First-principles data

Within PBEsol+DMFT, cubic ZrNi4Ag (F-43m) is found to have a maximum long-time d-shell magnetic moment in the paramagnetic phase of 0.106 μB and a highest instantaneous on-site magnetic moment of the d electrons of 1.013 μB. Within PBEsol+DMFT, the neutral V_Cr defect in orthorhombic CrFeIr2 (Pmm2) (32-atom cell) is found to have a maximum long-time d-shell magnetic moment in the paramagnetic phase of 0.967 μB and a highest instantaneous on-site magnetic moment of the d electrons of 2.100 μB. The Ca_Ti defect (site 5 of 6) in Magnéli phase Ti5O9 (1 in 10) was studied in PBEsol+DMFT, where its maximum long-time d-shell magnetic moment in the paramagnetic phase equals 0.834 μB and its highest instantaneous on-site magnetic moment of the d electrons equals 1.395 μB. The Pb_Ni defect in trirutile-type NiTa2O6 (1 in 4) was studied in PBEsol+DMFT, where its maximum long-time d-shell magnetic moment in the paramagnetic phase equals 1.881 μB and its highest instantaneous on-site magnetic moment of the d electrons equals 1.918 μB. The (100) surface plane of tetragonal HfMn2P2 (I4/mmm) (7.6 Å film) was studied in PBEsol+DMFT, where its maximum long-time d-shell magnetic moment in the paramagnetic phase equals 2.710 μB and its highest instantaneous on-site magnetic moment of the d electrons equals 3.071 μB. Within PBEsol+DMFT, orthorhombic BaLaVO4 (Cmcm) is found to have a maximum long-time d-shell magnetic moment in the paramagnetic phase of 1.884 μB and a highest instantaneous on-site magnetic moment of the d electrons of 2.130 μB. Within PBEsol+DMFT, BaNi2As2O8 (R-3) is found to have a maximum long-time d-shell magnetic moment in the paramagnetic phase of 1.871 μB and a highest instantaneous on-site magnetic moment of the d electrons of 1.906 μB. Within PBEsol+DMFT, the (100) surface plane of tetragonal Ba2CuN2 (I4/mmm) (6.0 Å film) is found to have a maximum long-time d-shell magnetic moment in the paramagnetic phase of 0.019 μB, a highest instantaneous on-site magnetic moment of the d electrons of 0.447 μB and a quasiparticle mass renormalization of 1.002. The (100) surface plane of tetragonal ZrCoSi (P4/nmm) (9.3 Å film) was studied in PBEsol+DMFT, where its maximum long-time d-shell magnetic moment in the paramagnetic phase equals 0.153 μB, its highest instantaneous on-site magnetic moment of the d electrons equals 1.399 μB and its quasiparticle mass renormalization equals 1.159. Within PBEsol+DMFT, Nb substituting for Hf (next to 4 C and 1 N) in Hf8C4N3 (C2/m) (1 in 16) is found to have a maximum long-time d-shell magnetic moment in the paramagnetic phase of 0.082 μB and a highest instantaneous on-site magnetic moment of the d electrons of 1.666 μB. Within PBEsol+DMFT, S substituting for B (9-fold site) in Fe3B4 (Immm) (1 in 20) is found to have a maximum long-time d-shell magnetic moment in the paramagnetic phase of 1.093 μB and a highest instantaneous on-site magnetic moment of the d electrons of 1.959 μB. The Mn_Sc defect in cubic ScCuZnAl (F-43m) (1 in 8) was studied in PBEsol+DMFT, where its maximum long-time d-shell magnetic moment in the paramagnetic phase equals 3.444 μB and its highest instantaneous on-site magnetic moment of the d electrons equals 3.576 μB. Within PBEsol+DMFT, the Zr_La defect (18-fold site) in hexagonal LaCo4B (P6/mmm) (1 in 6) is found to have a maximum long-time d-shell magnetic moment in the paramagnetic phase of 1.068 μB and a highest instantaneous on-site magnetic moment of the d electrons of 1.671 μB. The Ge_Al defect in orthorhombic MnAlF5 (Cmcm) (1 in 6) was studied in PBEsol+DMFT, where its maximum long-time d-shell magnetic moment in the paramagnetic phase equals 4.926 μB and its highest instantaneous on-site magnetic moment of the d electrons equals 4.933 μB. Within PBEsol+DMFT, the Nb_Si defect (site 2 of 4) in 8H-SiC (12.5% Nb) is found to have a maximum long-time d-shell magnetic moment in the paramagnetic phase of 0.169 μB and a highest instantaneous on-site magnetic moment of the d electrons of 1.637 μB. eta-carbide-type Ti4Cu2O was studied in PBEsol+DMFT, where its maximum long-time d-shell magnetic moment in the paramagnetic phase equals 0.431 μB and its highest instantaneous on-site magnetic moment of the d electrons equals 1.688 μB.